PET-OMAD-S (machine-learned potential) run on AuPO4 in No. 15 (remark: doubtful: it relaxed to a cell whose proportions differ from the given one's by over 8%) finished: bulk modulus B0 = 28 GPa
PBEsol run on InTaF6 in No. 166 finished: bulk modulus B0 = 17 GPa
PBEsol run on In2AlNAs2 in No. 119 finished: bulk modulus B0 = 79 GPa
HSE06 run on TaNb3Mn2 in Fmm2 finished: bulk modulus B0 = 136 GPa
MACE-MPA-0 (machine-learned potential) run on MgCdHgZnSe4 in No. 6 finished: bulk modulus B0 = 44 GPa
PBEsol run on WMoRu5Ir in No. 38 finished: bulk modulus B0 = 343 GPa
optB88-vdW run on Pb2TeCl2 in No. 166 finished: bulk modulus B0 = 24 GPa
PET-OMAD-S (machine-learned potential) run on Rb2ZnSnTe4 in No. 121 finished: bulk modulus B0 = 18 GPa
SevenNet-l3i5 (machine-learned potential) run on MnNb2Rh3 in No. 123 (remark: not the ground state; doubtful: it relaxed to a cell whose proportions differ from the given one's by over 8%) finished: bulk modulus B0 = 162 GPa
PET-MAD-S 1.6 (machine-learned potential) run on BaGa2 in No. 141 (remark: doubtful: the cell is unstable against strain in DFT) finished: bulk modulus B0 = 37 GPa
PET-OMAD-S (machine-learned potential) run on PtRuCuAl3 in No. 25 finished: bulk modulus B0 = 140 GPa
PBEsol run on Ca3Y2LuRh6 in No. 65 finished: bulk modulus B0 = 94 GPa
PBEsol run on Cu2InScO4 in No. 10 finished: bulk modulus B0 = 139 GPa
PBEsol run on CsKPtH2 in No. 160 finished: bulk modulus B0 = 15 GPa
PET-OMat-S (machine-learned potential) run on CsPbSb in No. 160 finished: bulk modulus B0 = 17 GPa
PET-OMat-S (machine-learned potential) run on Ca2Ag3 in Immm finished: bulk modulus B0 = 44 GPa
PET-OMat-S (machine-learned potential) run on V2IrC in No. 166 finished: bulk modulus B0 = 261 GPa
MACE-MPA-0 (machine-learned potential) run on Zr3Sc3Ru2Rh4 in No. 139 finished: bulk modulus B0 = 153 GPa
PBEsol run on Li2BaCaSbAs in No. 12 (remark: doubtful: it relaxed to a cell whose proportions differ from the given one's by over 8%) finished: bulk modulus B0 = 39 GPa
MACE-MPA-0 (machine-learned potential) run on ordered Cd0.2Zn0.8O in No. 139 finished: bulk modulus B0 = 156 GPa
PET-OMat-S+D3(BJ) (machine-learned potential) run on CdIn2GeSb2As2 in Fmm2 finished: bulk modulus B0 = 49 GPa
r2SCAN run on Ga2Al2N3As in No. 35 finished: bulk modulus B0 = 147 GPa
HSE12s run on In7Sn2 in No. 162 finished: bulk modulus B0 = 44 GPa
PBEsol run on Ba2Zn3Ag in R-3m finished: bulk modulus B0 = 39 GPa